First-principles data

| Compound | System | Theory | Remark | Result |
|---|---|---|---|---|
| a-InGaZnO (In:Ga:Zn = 4:2:3) | O atom (bonded to 4 In; 3.37 Å from the defect) at an O vacancy holding one H (charge +1; as H on metal; the missing O was bonded to 3 In and 1 Zn; nearest metals In at 2.1 Å, In at 2.3 Å, Zn at 2.4 Å, In at 2.7 Å and Zn at 3.1 Å) | r2SCAN meta-GGA | not checked against measurements; a learned potential made the glass; without the cell's charged background, about 0.2 eV higher per unit of positive charge; with the core hole its sign may differ | ΔE_B(O 1s, initial state) with respect to the pristine-film O average 0.70 eV; O 1s binding energy shift in the initial-state approximation, relative to the same atom without the defect 0.11 eV |
| the gas-phase dissociation AlCl2(AsH3)⁺ → AlCl2⁺ + AsH3 | - | ωB97M-V//ωB97X-D3(BJ) | not checked against measurements | energy of dissociation at 0 K 1.86 eV |